Calculated properties

Calculations on the transition state in the aqueous cleavage of the Ge-H bond of Ge(SiH3)3-H (a cluster model of SiGe) by water (helped by NH3) (3 further explicit waters, etchant at 1 mol/L, direct path with no adduct; at this point: Ge-O forms, Ge-H breaks and H transfer) with ωB97M-V/SMD//B3LYP-D4 yield a Wiberg bond order between the central Ge and the leaving H of 0.25, an IAO-derived charge of the germanium center of 0.20 e, an IAO-derived partial atomic charge on the H being displaced of -0.30 e and a Wiberg bond index of the forming Ge–O bond of 0.50.
With HSE06 hybrid DFT, we obtain for the Ge–Nb complex (Ge_Zr–Nb_Zr) in monoclinic zirconia (charge 0, spin 1/2, about C1 symmetry, nucleus: O with 1 Ge at 1.84 Å and 2 Zr at 2.12 to 2.16 Å, 1.84 Å from the atom with the most spin) (remark: this charge is never the stable one) a smallest-magnitude principal value of the ¹⁷O hyperfine tensor of -53.8 MHz, a ¹⁷O HFC principal value Aii (second largest in magnitude) of -54.4 MHz, a principal component of A(¹⁷O) with the largest absolute value of -94.3 MHz and a core spin-polarisation contribution to A_iso(¹⁷O) of 10.1 MHz.
Calculations on (001)-oriented polar orthorhombic HfO2 (space group Pca2_1) between short-circuited (110)-oriented tungsten electrodes (8 cation planes thick, bcc W strained to fit the film, abrupt single-domain model, polarization counted from cubic fluorite, with 1 O removed for each outermost cation at its top interface, polarized toward the top interface) with r2SCAN+rVV10 (remark: not checked against measurements; includes any change in the interface's reconstruction) yield an uncorrected reaction energy for oxygen loss from the stoichiometric interface, referred to O2 at 0 K of 4.98 eV per O removed.
Calculations on the ligand transfer F* + In(CH3)3 → CH3* + InF(CH3)2, which hands CH3 to a top Al atom (originally bonded to 4 F and 2 O) on amorphous AlOF (1.39 nm² cell) with RPBE//r2SCAN+rVV10 (remark: r2SCAN+rVV10 missed its lab check on barriers; a lower path may exist; no saddle was found; one site of one small amorphous model; the barrier may be largely the molecule's release from another site; the starting site has a lower form) yield an Ea from the adsorbed state of 1.54 eV.
With LAK on r2SCAN geometries, we obtain for a Zn atom (with a share of the trapped electrons; neighbours O at 1.99, 2.03 and 2.15 Å; nearest metal Zn at 2.41 Å; 2.61 Å from the defect) at interstitial H (charge -1; as a hydroxyl; nearest metals Zn at 2.6 Å, Zn at 2.6 Å, Zn at 2.6 Å, Ga at 2.6 Å and Zn at 2.8 Å) in amorphous 1:3:6 indium-gallium-zinc oxide (remark: such values missed their lab check; a learned potential made the glass; it may ionize in a larger cell; metals trap two of the electrons, and in HSE06 such forms are almost never as stable as charge +1; includes a lasting rearrangement of the glass) a nuclear quadrupole coupling constant C_Q of ⁶⁷Zn of 24.2 MHz and a quadrupolar asymmetry parameter ηQ of 0.57.
Calculations on cleavage fracture on (011) planes in titanium monosilicide (space group Pnma, no. 62) (FeB structure type (axes b < c < a), 0.62 Å gap between the cut planes, Si termination on both surfaces) with r2SCAN+rVV10 on r2SCAN geometries (remark: not checked against measurements; r2SCAN probably overstates the clean faces' magnetism) yield a Griffith work of fracture after relaxation in a 1×1 in-plane cell (both fracture surfaces together) of 4.81 J m-2, a sum of the unrelaxed surface energies of the two cleavage faces (γ1 + γ2) of 4.97 J m-2 and a maximum traction under rigid separation (estimated at the r2SCAN peak-traction opening) of 34.1 GPa.
With B2GP-PLYP-D3(BJ)//ωB97X-D3(BJ), we obtain for the gas-phase dissociative ionization e⁻ + GeMe3(dmp) → GeMe3⁺ + dmp + 2 e⁻ (dmp: 3-dimethylaminopropyl) (remark: not checked against measurements) a thermochemical onset at 0 K of 9.58 eV.
Calculations on gaseous Si(vinyl)Cl3 (name: trichloro(vinyl)silane) with G0W0@ωB97X-D3(BJ)//ωB97X-D3(BJ) (remark: not checked against measurements) yield an EB of occupied level 13 (numbered from the HOMO, degenerate levels grouped) of 24.9 eV, an EB of occupied level 14 (numbered from the HOMO, degenerate levels grouped) of 25.4 eV and an EB of occupied level 15 (numbered from the HOMO, degenerate levels grouped) of 26.4 eV.
With HISS, we obtain for F added to a regular Ge-Ge bond near the nitridated GeO2/Ge(001) interface (at a depth of 1.1 Å in the Ge from interface 2) (remark: one site in one model; the passivant doesn't stay bonded at the defect; not checked against measurements) a binding energy relative to an isolated F atom with the Fermi level at the Ge conduction band minimum (positive = bound) of 3.44 eV.
With PBEsol ΔSCF on r2SCAN+rVV10 geometries, we obtain for a C atom (bonded to 3 H and C; one of 2 alike) of intact adsorbed iPrOH on hydroxylated monoclinic HfO2(-111) surface (2.3 terminal OH/nm², 2.3 bridging OH/nm²) (surface coverage 0.76 nm⁻²) (remark: not checked against measurements) a core-level C 1s binding-energy shift relative to C bonded to 3 H and C in gaseous iPrOH, a mean over 2 such atoms of -0.51 eV.
With DD-PBE0 on HSE06 geometries, we obtain for Ca on Al's site next to S on N's site in wurtzite AlN (space group P63mc) (charge +1, spin 1/2, about Cs symmetry, nucleus: S with 3 Al at 2.18 to 2.19 Å and 1 Ca at 2.47 Å, part of the defect, 3.52 Å from the atom with the most spin) (remark: the isotropic part lacks core polarization) an isotropic ³³S hyperfine constant of -0.47 MHz and a uniaxial hyperfine constant (A∥ − a)/2 of sulfur-33 of 0.41 MHz.
Calculations on the reaction Ru(acac)3* → Ru(acac)2* + acac* on Al-terminated RuAl(100) precovered with 14.9 Al per nm² (1.61 nm² cell, acac: acetylacetonate) with harmonic transition-state theory on optB88-vdW//rev-vdW-DF2 (remark: the same calculation in rev-vdW-DF2 missed its lab check on clean surfaces' barriers; the layer is metastable; may be too fast, as any rise to the separated fragments isn't counted) yield a 200 °C forward rate constant, log10(k/s⁻¹) of 9.9, a 300 °C forward rate constant, log10(k/s⁻¹) of 10.5, a 400 °C forward rate constant, log10(k/s⁻¹) of 10.9 and a log10 of the reactive uptake coefficient per gas-surface collision at T = 300 °C of 0.0.
With HSE06 on r2SCAN+rVV10 geometries, we obtain for 2H-phase MoS2 (P63/mmc) with 2.08% I-for-S substitution (dopant concentration 7.7×10²⁰ cm⁻³) (layered bulk, neutral dopants in a periodic supercell, undoped r2SCAN+rVV10 lattice parameters, without SOC) (remark: not checked against measurements; its carriers are neither clearly free nor bound) a calculated Δ(EC − EV) on doping for the host-like band edges of -0.091 eV.
With r2SCAN+rVV10 on r2SCAN geometries, we obtain for cleavage along a (0001) plane doped with Mn at Ru sites in ruthenium (space group P63/mmc, no. 194) (3.95 Mn atoms/nm² (1 per 4 primitive surface cells), charge-neutral supercell, cleaved between atomic layers 2.13 Å apart) (remark: the same calculation in r2SCAN missed its lab check; r2SCAN probably overstates the clean faces' magnetism) a change in relaxed work of separation per Mn atom (bulk-to-surface segregation energy, negative if embrittling) of -0.58 eV and a relative change in relaxed W_sep vs. the pure crystal of -5.6 %.
Calculations on the reaction Ir(acac)(CO)2* → Ir(CH3C(O)CC(CH3)O)(CO)2* + H* on Ir(211) precovered with 5.5 H per nm² (1.82 nm² cell, acac: acetylacetonate) with harmonic transition-state theory on rev-vdW-DF2 (remark: this method missed its lab check on clean surfaces' barriers; an adsorbed state may be short-lived; the barrier may be far too high, as the path may not begin at the reactant's lowest pose; may be too fast, as any rise to the separated fragments isn't counted) yield a 200 °C forward rate constant, log10(k/s⁻¹) of 7.6, a 300 °C forward rate constant, log10(k/s⁻¹) of 8.7 and a 400 °C forward rate constant, log10(k/s⁻¹) of 9.5.
With ωB97M-V/SMD//B3LYP-D4, we obtain for the aqueous cleavage of the Si-N bond of Si(SiH3)2(NH2)-NHSiH3 (a cluster model of silicon-rich nitride) by HF2⁻ (3 further explicit waters, etchant at 1 mol/L, associative path) (remark: this method missed its lab check) a ΔG(INT4) vs. separated reactants (adduct, 25 °C) of 20.9 kJ/mol, a Gibbs free energy of the fifth transition state (Si–N bond cleavage) relative to the separated reactants at 25 °C of 22.2 kJ/mol and a free energy of the product complex with respect to the isolated reactants at 25 °C of -36.2 kJ/mol.
Calculations on an N vacancy near the interface of Si3N4 on GaN(1-100) (1.6 Å into the GaN from interface 2, at a site bonded to 4 Ga) with HSE06 hybrid DFT (remark: one site in one model; one charge is only metastable; this method missed its lab check) yield an ε_vert(-2→-1) − E_VBM(GaN) of 3.46 eV, an energy gained by relaxing the defect in charge state -1 from the geometry of charge state -2 of 0.66 eV and a ΔQ (-1/-2) of 2.4 amu^½ Å.
With ωB97M-V/C-PCM//B3LYP-D4, we obtain for the aqueous cleavage of the Ga-O bond of [Ga(OH)3-OSi(OH)3]⁻ (a cluster model of a silicate of Ga) by F⁻ (1 M etchant, 3 more waters treated explicitly, bond from the metal to the incoming group forms first) (remark: this method missed its lab check; continuum solvation is poor at so high a charge; includes the metal's uptake of water; the metal may hold too few waters; forms with a further bridge, which can be much lower, were left out) a free energy of the product complex with respect to the isolated reactants at 25 °C of 29.3 kJ/mol.
With r2SCAN meta-GGA, we obtain for N on O's site in hexagonal La2O3 (space group P-3m1) (net spin 0 μB at charge +1 and 1 μB at charge 0, in a metastable form at charge 0) (remark: one charge is never the lowest (negative U); such values missed their lab check) a relaxation energy in charge state +1, from the equilibrium geometry of charge state 0 of 1.01 eV, a Huang–Rhys factor in charge state +1, starting from the geometry of charge state 0 of 41, a ħΩ (charge +1, +1/0 configuration coordinate) of 19 meV and a ħΩ (charge 0, +1/0 configuration coordinate) of 19 meV.
Calculations on a C dangling bond (backed by three Si, a C adatom over a second-layer C) with added Cl near the interface of SiO2 on the polar faces of 4H-SiC (d = 0.4 Å into a-SiO2 from interface 1, 4H-SiC(0001) Si face / a-SiO2) with r2SCAN meta-GGA (remark: one site in one model; one charge is only metastable; a lower structure may be missing; a nearby site is lower; a lower state of another sort isn't counted; the same calculation in HSE06 missed its lab check) yield a defect level (+1/0) above EV of 4H-SiC of -0.15 eV.
With HSE06 on r2SCAN geometries, we obtain for an O atom (bonded to 1 In, 1 Ga and 2 Zn; 3.43 Å from the defect) at an O vacancy (charge +2; the missing O was bonded to 4 Zn; nearest metals Zn at 1.9 Å, Zn at 2.0 Å, Zn at 2.2 Å, Zn at 2.5 Å and Zn at 3.4 Å) in amorphous 1:1:4 indium-gallium-zinc oxide (remark: such values missed their lab check; a learned potential made the glass; includes a lasting rearrangement of the glass) a ¹⁷O quadrupolar coupling constant C_Q of 2.36 MHz.
Calculations on a single Zn adatom on graphene (unreacted with the surface) with r2SCAN+rVV10 (remark: this method missed its lab check) yield an adatom binding energy Eb, free-atom reference (positive = bound) of 0.15 eV.
With optB88-vdW//rev-vdW-DF2, we obtain for bond scission in AlH(CH3)2* forming Al(CH3)2* + H* on Al-terminated θ-CuAl2(001) after preadsorption of 9.6 Cl atoms nm⁻² (1.46 nm² surface supercell) (remark: the same calculation in rev-vdW-DF2 missed its lab check on clean surfaces' barriers; the layer has a lower arrangement that the search missed; the surface itself rearranges; the layer rearranges into a higher form than its reference, and a lower one may exist; may include a further rebuilding of the surface; it binds differently on the clean surface) a change in transition-state energy from the clean surface, with both energies relative to the gas of -0.08 eV.
With RPBE on r2SCAN geometries, we obtain for Ti diffusion via vacancies in palladium silicide (space group P-62m, no. 189) (substituting for Pd, as a complex with a vacant Pd site) (remark: not checked against measurements; activation energies built on it missed their lab check) an in-plane migration barrier, (001) plane of 1.26 eV and an E_saddle,max (solute hops) − E_min (solute–vacancy pair) of 1.26 eV.